Computed values

Q: What does DD-r²SCANH give for SiBr2Cl (C2/m) (under 1.5 GPa pressure)?
A: The calculated minimum vertical band gap is 7.021 eV.

Q: What does SOGGA give for Sr3Se2Te (P-3m1)?
A: The calculated minimum vertical band gap is 2.156 eV.